| compound | symmetry | case | theory | remark | isotropic hyperfine parameter A$_{iso}$ of ¹⁴N [MHz] | dipolar hyperfine coupling T of ¹⁴N (A∥ = A$_{iso}$ + 2T) [MHz] |
|---|---|---|---|---|---|---|
| wurtzite AlN | P63mc | Mg on Al's site next to Mg on Al's site, charge +1, spin 3/2, about C1 symmetry, nucleus: N with 3 Al at 1.90 to 1.93 Å and 1 Mg at 2.12 Å, 3.27 Å from the atom with the most spin | r²SCAN on HSE06 geometries | in a test radical the isotropic part was over 25% off the all-electron value | 9.63 | 8.42 |